According to r2SCAN+rVV10, NbN(100) [Fm-3m] on top of Bi$_{2}$Te$_{2}$Se(0001) [R-3m] has a shortest interfacial contact distance of 3.04 Å and an interfacial dipole of -0.963 eV.